Computed values

Compound & Symmetry & System & Method & Remark & Surface energy [J/m²] \\
\hline
CuMgHg$_2$GaTe$_5$ & C2, no. 5 & (10$\bar{1}$) surface & r2SCAN meta-GGA & - & 0.2 \\
BaSr$_3$In$_6$Ga$_2$Ge$_{15}$ & R3, no. 146 & (3$\bar{1}$$\bar{2}$1) surface & r2SCAN meta-GGA & may be polar & 0.7 \\
LiCu2VO4 & Pmn21 & (110) surface & r2SCAN meta-GGA & - & 0.4 \\
CaCdS$_2$ & P3m1, no. 156 & (01$\bar{1}$1) surface & r2SCAN meta-GGA & - & 0.5 \\
YTa$_2$O$_5$N & Pc, no. 7 & (001) surface & r2SCAN meta-GGA & - & 1.6 \\
SiI$_2$ & R$\bar{3}$m, no. 166 & (10$\bar{1}$7) surface & r2SCAN+D4 & - & 0.1 \\
CuAl$_3$As$_2$Te$_2$ & P$\bar{4}$m2, no. 115 & (001) surface & r2SCAN meta-GGA & may be polar & 1.0 \\
Sc$_4$TiTaMo$_4$C$_{10}$ & R$\bar{3}$m, no. 166 & (10$\bar{1}$1) surface & r2SCAN meta-GGA & - & 2.6 \\
Ru$_2$HfGa & Fm$\bar{3}$m, no. 225 & (331) surface & r2SCAN meta-GGA & - & 2.4 \\
SrAs$_2$ & P2$_1$/c, no. 14 & (010) surface & r2SCAN+rVV10 & may be polar & 0.8 \\
ZnBeS$_2$ & I$\bar{4}$2d, no. 122 & (102) surface & r2SCAN meta-GGA & - & 0.6 \\
NiCuAl$_4$ & P4/mmm, no. 123 & (211) surface, ISPIN = 1 & r2SCAN meta-GGA & - & 1.5 \\
Ta$_2$Re$_4$B$_3$ & Ima2, no. 46 & (011) surface & r2SCAN+rVV10 & - & 3.7 \\
orthorhombic GeS & - & (102) surface & r2SCAN+D4 & - & 0.3 \\
Mo$_2$TcGe & P4$_2$/mmc, no. 131 & (102) surface & DFT (PBEsol) & - & 2.6 \\
Te$_3$Se$_3$ & R3, no. 146 & (11$\bar{2}$0) surface & r2SCAN+rVV10 & - & 0.3 \\